Computed values

Compound  Case  Functional  Remark  Nuclear quadrupole coupling constant C_Q of ¹⁷O [MHz]
amorphous InGaZnO4 of low density (4.75 g/cm³)  O atom (bonded to 3 In; 2.70 Å from the defect) at interstitial H (charge +1; as a hydroxyl; nearest metals In at 2.6 Å, In at 2.6 Å, Zn at 2.8 Å, In at 2.8 Å and Zn at 3.0 Å)  HSE06 on r²SCAN geometries  such values missed their lab check; a learned potential made the glass  4.47